Computed values

hydroxylated β-Ga2O3(010) (5.8 terminal and 5.8 bridging OH/nm²) after adsorption of 5.8 HF/nm², in-plane supercell area: 1.37 nm2 / r2SCAN+rVV10 (remark: from a provisional projection; the starting surface has a lower form) / ⟨ICOHP⟩ of F–Ga bonds, added F bound to 1 Ga -5.06 eV / ICOBI_avg (F–Ga) for added F with 1 F–Ga bonds 0.42
GaN(10-10) with one F on each top Ga and one H on each top N, after 2.0 N per nm² are each replaced by 3 F, in-plane supercell area: 0.99 nm2 / r2SCAN+rVV10 (remark: a rebuilt layer, which a real surface needn't reach; from a provisional projection) / ⟨ICOHP⟩ of F–Ga bonds, added F bound to 2 Ga -4.28 eV / ICOBI_avg (F–Ga) for added F with 2 F–Ga bonds 0.37